Simulation summary

hexagonal ZrZn2 (P6/mmm) / r2SCAN / ⟨q_Bader⟩(Zr) 1.38 e / ⟨q_Bader⟩(Zn) -0.69 e
orthorhombic Ta2VRu5 (Pbam) / r2SCAN / ⟨q_Bader⟩(Ta) 1.40 e / ⟨q_Bader⟩(V) 1.17 e / ⟨q_Bader⟩(Ru) -0.79 e
pyrochlore lanthanum cerate / r2SCAN / ⟨q_Bader⟩(La) 2.18 e / ⟨q_Bader⟩(Ce) 2.33 e / ⟨q_Bader⟩(O) -1.29 e
tetragonal nickel(II) metaborate (NiB2O4) (I-42d) / r²SCAN+U / ⟨q_Bader⟩(Ni) 1.38 e / ⟨q_Bader⟩(B) 2.44 e / ⟨q_Bader⟩(O) -1.56 e